formula, system, functional, remark, result
clean (110)-oriented RuAl surface, "surface Ru atom (bonded to 6 Al and 4 Ru, and to N and Ta of the adsorbate; 0.3 Å above the adsorbate-free surface's top heavy atom; one of 2 alike) beside reacted Ta(NMe2)5 (split into C8H24N4Ta (on Al and Ru), C2H5N (on Al and Ru) and H (on Ru)), θ = 1.00 nm⁻²", RPBE ΔSCF on r²SCAN+rVV10 geometries, "its lab check passed, but had no case like this; its calibration, in a metal, may not carry over; other products may be lower", BE(Ru 3d5/2) relative to the Fermi edge with single-line experimental calibration 279.16 eV
"Ru(0001), with a quarter layer of O in hcp hollows (2×2)", "surface Ru atom (bonded to 9 Ru, and to Cl of the adsorbate; 1.2 Å below the adsorbate-free surface's top heavy atom) beside intact adsorbed AlMe2Cl, coverage 0.99 per nm²", PBEsol ΔSCF on r²SCAN+rVV10 geometries, "its lab check passed, but had no case like this", BE(Ru 3d5/2) relative to the Fermi edge with single-line experimental calibration 279.73 eV; Ru 3d5/2 binding energy shift relative to the substrate peak -0.26 eV